DFT results

At the DFT-HSE06 level, N replacing O (N_O) in rhombohedral ILi2O6Sc (R3) (Wyck. 9b, frac. coords. 0.01 0.38 0.45) shows a (+1/0) donor level above the valence band of 1.64 eV, a (+1/0) donor level below the conduction band of 3.03 eV, a (0/-1) acceptor level above the valence band of 2.75 eV and a (0/-1) acceptor level below the conduction band of 1.91 eV.
At the DFT-HSE06 level, the (010) surface plane of triclinic Ag2CdGa2S8Zn3 (P1) (AgS termination above GaS, from the bulk band edges) shows an ionization potential (IP) of 6.75 eV.